compound, case, method, "d(F_ads–Rh_surf), shortest [angstrom]"
F* on Rh(111) with 13.9 pre-adsorbed F* per nm², surface cell area 1.01 nm², rev-vdW-DF2, 2.08